Computed values

Q: What does ωB97M-V//ωB97X-D3(BJ) give for the abstraction reaction Hf(CH3O)4 + F → Hf(CH3O)3(HCHO) + HF in the gas phase (remark: this method missed its lab check on transition metals' reaction enthalpies)?
A: The ΔH of reaction at 298 K is -168.4 kJ mol⁻¹, the free enthalpy of reaction Δ_rG at 100 °C and 1 bar is -188.2 kJ mol⁻¹, the free enthalpy of reaction Δ_rG at 200 °C and 1 bar is -193.9 kJ mol⁻¹, the free enthalpy of reaction Δ_rG at 300 °C and 1 bar is -199.8 kJ mol⁻¹ and the free enthalpy of reaction Δ_rG at 400 °C and 1 bar is -205.9 kJ mol⁻¹.

Task: estimate the ωB97M-V/SMD//B3LYP-D4 result for the second transition state in the aqueous cleavage of the Si-O bond of Si(OH)2-O in the ring Si(OH)2O(SiH2O) (a cluster model of strained SiO2) by H2F3⁻ (3 further explicit waters, etchant at 1 mol/L, associative path; at this point: Si-O breaks and H transfer).
Answer: Wiberg bond index of the Si–O bond to the leaving group 0.34, IAO atomic charge at the Si centre 1.92 e and IAO atomic charge on the departing O atom -0.96 e

Q: What does rev-vdW-DF2 give for the band of the Si-O stretch of OH bonded to Si (2 modes per cell) at the reacting site before the step O-Ru(C5H5)* + H2O → O-Ru(OH)* + CpH (earlier: RuCp2 binds at O-H and loses Cp as CpH) on alpha-cristobalite SiO2 (101) surface carrying 4.9 × 10¹⁴ single silanols/cm² (1.6 nm² cell) (remark: such values missed their lab check in r2SCAN+rVV10)?
A: The harmonic band position averaged over modes with intensities as weights is 891 cm^-1.

Q: What does optB88-vdW//rev-vdW-DF2 give for the SiH3Cl* → SiH3* + Cl* step on CsCl-type RuSi(110) with Ru/Si termination and a CO precoverage of 6.2 nm⁻² (0.97 nm² cell) (remark: not checked against measurements; it may split as it lands; the surface itself rearranges)?
A: The reaction energy with each species adsorbed separately is -0.12 eV.

Q: What does spin-polarized r²SCAN+rVV10 on geometries relaxed without spin give for a shorted capacitor of wurtzite Al0.67Sc0.33N (0001) between Pt(111) electrodes (8 cation planes thick, ordered alloy with zigzag chains of the rarer cation, fcc Pt strained to fit the film, abrupt single-domain model, polarized from bottom to top, with one added N atom in the top electrode, one per 55 Å², neutral cell) (remark: not checked against measurements)?
A: The ΔE_f(added N), N2 reference at 0 K, uncorrected is 0.71 eV.

Task: estimate the PBE0-D3(BJ)//ωB97X-D3(BJ) result for a reaction intermediate for the protolytic cleavage Mo(CH2CHCH2)4 + HI → Mo(CH2CHCH2)3I + CH3CHCH2 (gas phase) (singlet, whose only reacting bonds are the old Mo-C and the new H-C) (remark: not checked against measurements).
Answer: enthalpy minus the summed enthalpies of the isolated reactants, all at 298 K 14.0 kJ mol⁻¹

Task: estimate the rev-vdW-DF2 result for AlH3(N(CH3)3) adsorbed on Al-terminated γ-TiAl(110) precovered with 3.7 CH3CH(CH3)O per nm² (1.37 nm² cell) (remark: this method missed its lab check on clean surfaces; the layer rearranges into a higher form than its reference, and a lower one may exist; it may split as it lands; the search may have missed a lower arrangement of the layer).
Answer: binding energy to the surface (negative if bound) -0.64 eV and adsorption energy difference from the bare surface (positive if weaker) 1.26 eV

Q: What does optB88-vdW//rev-vdW-DF2 give for the reaction Rh(C2H4)2(acac)* → Rh(CH3C(O)CHC(CH2)O)(C2H4)2* + H* on Rh(211) precovered with 7.9 NH per nm² (1.78 nm² cell, acac: acetylacetonate) (remark: the same calculation in rev-vdW-DF2 missed its lab check on clean surfaces' barriers; it binds differently on the clean surface)?
A: The change in transition-state energy from the clean surface, with both energies relative to the gas is 2.19 eV.

Q: What does HSE06 ΔSCF on r²SCAN+rVV10 geometries give for a C atom (in C4H13N2OSn; bonded to 3 H and N; one of 4 alike) of the adsorbed product of the step O-Sn(NMe2)3* + H2O → O-Sn(NMe2)2(OH)* + HNMe2 (earlier: Sn(NMe2)4 binds at O-H and loses NMe2 as HNMe2) on hydroxylated β-Ga2O3(010), with 5.8 terminal OH and 5.8 bridging OH per nm² (coverage 0.73 per nm²) (remark: its lab check passed, but had no case like this; the product may have lower forms)?
A: The C 1s binding energy (referenced to the vacuum level of the adsorbate-free surface, calibrated to one measured line) is 290.90 eV.

Task: estimate the DD-PBE0 on HSE06 geometries result for Ni replacing Al (Ni_Al) in AlN (aluminum nitride) (charge -1, spin 1, about Cs symmetry, nucleus: Al with 4 N at 1.83 to 1.91 Å, 3.13 Å from the atom with the most spin, mean of 2 alike).
Answer: ²⁷Al quadrupolar coupling constant -5.02 MHz and local spin population from Voronoi analysis 0.000 electrons

Q: What does RPBE give for tetragonal MoSi2(110)/bcc Ta(110) coincidence interface with Sb substituting for Si (one solute atom per 1.06 nm², matched at 3:7 surface cells, rotated by 24.7°, Ta strained by 1.4% and -3.1%) (remark: not checked against measurements; an idealized interface, with no sites tried inside the Ta)?
A: The energy change on moving the solute from a substitutional site in bulk MoSi2 to the most stable segregation site is -0.39 eV.

Task: estimate the rev-vdW-DF2//r²SCAN+rVV10 result for the reaction O-Ti(OiPr)3* + H2O → O-Ti(OH)(OiPr)2* + iPrOH (co-reactant's ligand exchange; following O-H* + Ti(OiPr)4 → O-Ti(OiPr)3* + iPrOH; the grafted Ti is bonded to two O of the surface) on hydroxylated monoclinic HfO2(-111) with 2.3 terminal and 2.3 bridging OH/nm² (1.31 nm² cell) (remark: not checked against measurements).
Answer: E_ads before reaction (negative = bound) -1.13 eV, energy of the separated products relative to the separated reactants 0.24 eV, E(adsorbed products) − E(separated reactants), before desorption 0.28 eV and E_des of the gaseous product -0.04 eV

Q: What does HSE give for an interstitial Mn atom (Mn_i) in cubic yttria (Ia-3) (with the pure elements as reservoirs) (remark: a lower state may be missing; a hybrid suits this metal reservoir poorly; not checked against measurements)?
A: The formation energy for E_F in the middle of the band gap is 1.03 eV, the lowest-formation-energy charge state at midgap is 2 e, the defect formation energy of the +4 charge state for E_F at the valence band edge is -7.46 eV, the defect formation energy of the +3 charge state for E_F at the valence band edge is -6.38 eV, the defect formation energy of the +2 charge state for E_F at the valence band edge is -4.63 eV and the defect formation energy of the +1 charge state for E_F at the valence band edge is -0.42 eV.

Task: estimate the r²SCAN result for a Zn atom (bonded to 5 O; 3.91 Å from the defect) at interstitial H (charge -1; as H on metal; nearest metals Ga at 1.6 Å, Ga at 2.5 Å, Ga at 2.9 Å, Ga at 3.0 Å and Ga at 3.2 Å) in amorphous Ga-Zn oxide (Ga:Zn = 2:1) (remark: not checked against measurements; a learned potential made the glass; usually not the lowest form at this charge; without the cell's charged background, about 0.2 eV higher per unit of positive charge; with the core hole its sign may differ).
Answer: Zn 1s XPS binding energy shift (initial-state approximation) referenced to the mean of all Zn sites in the defect-free film -0.60 eV and initial-state Zn 1s core-level shift (CLS) from the same atom's binding energy in the pristine structure 0.07 eV

Task: estimate the harmonic transition-state theory on r²SCAN+rVV10//rev-vdW-DF2 result for the reaction HCOOH* → HCO* + OH* on Ru(10-15) precovered with 2.4 Me-amd per nm² (1.69 nm² cell, Me-amd: N,N'-dimethylacetamidinate) (remark: the same calculation in rev-vdW-DF2 missed its lab check on clean surfaces' barriers; an adsorbed state may be short-lived).
Answer: log10 of the reverse reaction rate per site in s⁻¹ at unit coverages and 300 °C -1.5

Task: estimate the r²SCAN result for Bi replacing Y (Bi_Y) in YAl3N4 (Cm) (an ordered alloy).
Answer: minimum Bi–N interatomic distance in charge state -1 2.29 Å and off-center displacement of Bi (charge state -1) 0.28 Å

Q: What does r²SCAN give for the complex formed by Mg replacing Si and an interstitial F atom (Mg_Si–F_i) in 4H-silicon carbide (in its lowest form at each charge) (remark: not checked against measurements)?
A: The minimum principal component of the elastic dipole tensor for q = 0 (positive = expansive) is 16.6 eV, the intermediate eigenvalue of the elastic dipole tensor in charge state 0 (positive for lattice expansion) is 20.6 eV and the P_1 in the 0 charge state (elastic dipole principal values ordered P_1 ≥ P_2 ≥ P_3, positive for dilatation of the crystal) is 28.5 eV.

Q: What does r²SCAN give for a free-standing 1 nm diameter [0001] nanowire of Re (P63/mmc) (24 atoms per repeat)?
A: The broken-bond fraction of the ideal bulk-truncated structure (bulk bonds ≤ 3.29 Å) is 25 % and the undercoordinated atom fraction (as cut, before relaxation) is 75 %.

Q: What does HSE06 on r²SCAN geometries give for an O atom (bonded to 2 In and 2 Zn; 3.70 Å from the defect) at an O vacancy (charge 0; the missing O was bonded to 2 In and 1 Zn; nearest metals In at 2.0 Å, In at 2.1 Å, Zn at 2.6 Å, Zn at 2.8 Å and Zn at 3.4 Å) in amorphous In-Zn oxide (In:Zn = 1:3) (remark: such values missed their lab check; a learned potential made the glass; it may ionize in a larger cell)?
A: The electric quadrupole coupling constant C_Q of the O-17 nucleus is 1.58 MHz.

Task: estimate the HSE06 ΔSCF on r²SCAN+rVV10 geometries result for a Br atom (bonded to H, and to Ti of the surface) of intact adsorbed HBr on pristine anatase TiO2(101) (coverage 0.86 per nm²) (remark: its lab check passed, but had no case like this; at best metastable, as a reacted form is lower).
Answer: Br 3d5/2 binding energy (referenced to the vacuum level of the adsorbate-free surface, calibrated to one measured line) 76.83 eV

Task: estimate the HSE06 ΔSCF on r²SCAN geometries result for interstitial H in zinc-blende ZnS (F-43m) (charge +1, atom: Zn with 3 S at 2.25 Å, 2.1 Å from the defect) (remark: such values missed their lab check, which had only other elements).
Answer: Zn 2p core-level shift (CLS) referenced to the ideal bulk crystal 1.15 eV

Q: What does transition-state theory on HSE06//r²SCAN+rVV10 with r²SCAN+rVV10's prefactor give for one adsorbed indium atom on a dimerized Si(100)-(2×1) surface whose dimer atoms each carry a single chlorine atom (remark: the same calculation in r2SCAN+rVV10 missed its lab check on barriers; may depend on the cell and k-mesh)?
A: The hop frequency per pathway in the easiest direction at 25 °C is 1.7e+07 s⁻¹, the hop frequency per pathway in the easiest direction at 100 °C is 1.5e+08 s⁻¹, the hop frequency per pathway in the easiest direction at 250 °C is 1.8e+09 s⁻¹ and the hop frequency per pathway in the easiest direction at 400 °C is 7.1e+09 s⁻¹.

Task: estimate the PBEsol on HSE06 geometries result for the complex formed by C replacing O and C replacing O (C_O–C_O) in monoclinic zirconium dioxide (P2_1/c) (charge -1, spin 1/2, on the O site with 4 Zr at a mean 2.21 Å and the O site with 3 Zr at a mean 2.09 Å, about C1 symmetry, nucleus: Zr with 6 O at 2.08 to 2.29 Å and 1 C at 2.38 Å, 3.72 Å from the atom with the most spin) (remark: hardly checked against measurements for such a metal; this charge is never the stable one; much of the isotropic part may be the PAW potential's error; the isotropic part is numerically unsure by about 3 MHz; the orbital term is left out, and may be large; the isotropic part lacks core polarization).
Answer: isotropic ⁹¹Zr HFCC 1.05 MHz

Task: estimate the r²SCAN on r²SCAN+rVV10 geometries result for a surface Zn atom (bonded to 4 O, and to Cl of the adsorbate; 1.1 Å below the adsorbate-free surface's top heavy atom) beside intact adsorbed HfCl4 on hydroxylated (0001) slab of wurtzite ZnO (bridging OH: 5.6 nm⁻²) (coverage 0.92 per nm²) (remark: the slab has an unscreened polarization field; a bond of the surface opens).
Answer: ground-state Bader charge of Zn 1.30 e and Q_Bader of Zn (final state, incl. core-hole charge) 1.87 e